First-principles data

- gas-phase abstraction ScCp2Cl + SiCl3 → ScCp2 + SiCl4: ωB97X-D3(BJ) Hirshfeld charge on the Sc in the first product 0.34 e, Si-Cl distance (new bond in the second product) 2.02 Å, Si-Cl Mayer bond order (new bond in the second product) 1.25, Hirshfeld charge on the Si in the second product 0.34 e